Computed values

At the r2SCAN with HSE06 band edges level, an O-site vacancy in triclinic Rb₂Li₂SiO₄ [P1̄] (site multiplicity 2, Wyckoff letter i, coordinates 0.23, 0.21, 0.9) (remark: further charges may be stable) shows a zero phonon line (hole capture at charge 0) of 2.98 eV, a relaxation energy (hole capture at charge 0) of 1.25 eV, a mean phonon energy (hole capture at charge 0) of 69 meV, a lower bound on the Huang Rhys factor (hole capture at charge 0) of 18.0, a classical barrier to nonradiative capture (hole capture at charge 0) of 0.60 eV and an emission peak if radiative (hole capture at charge 0) of 1.73 eV.
At the r2SCAN+rVV10 with HSE06 band edges level, a Hf atom occupying an Ac lattice site in hexagonal AcCl₃ [P6₃/m] (remark: further charges may be stable) shows a zero phonon line (hole capture at charge 0) of 3.98 eV, a relaxation energy (hole capture at charge 0) of 0.73 eV, a mean phonon energy (hole capture at charge 0) of 28 meV, a lower bound on the Huang Rhys factor (hole capture at charge 0) of 26.4, a classical barrier to nonradiative capture (hole capture at charge 0) of 3.63 eV and an emission peak if radiative (hole capture at charge 0) of 3.25 eV.
According to r2SCAN, a disordered solid solution of Ba₄Nb₁.₅Ta₀.₅O₉ [P6₃/m] has a mixing energy of -0.1 meV/atom, an interaction parameter of -0.005 eV per shared site, a density of 5.77 g/cm³ and a volume above Vegard's law of 0.0 %.
At the r2SCAN+rVV10 level, the (101̄2) facet of trigonal Ba₂CaTe₃ [P3̄m1] (Ba₂CaTe₃ termination above Ba₂CaTe₃) shows a tensile surface stress averaged over directions of 0.6 N/m.